First-principles data

Q: What does r²SCAN give for TiPN3 [Cmc21]?
A: The calculated min. direct gap is 1.91 eV.